Compound  Symmetry  Case  Functional  Remark  Binding energy from the valence band top [eV]  Binding energy shift [eV]  Screening part of the shift [eV]
grattarolaite (Fe₃O₇P)  -  Fe 2p level, reference: LaFePO, in space group 129  r²SCAN  -  708.73  1.93  0.91
orthorhombic CuGeO3  Pmma  Cu 2p core level, reference: copper, in space group 225  r²SCAN  Divalent Cu's line probably comes out about 2 eV too low, so even the shift's sign may be wrong  930.86  -1.84  -1.01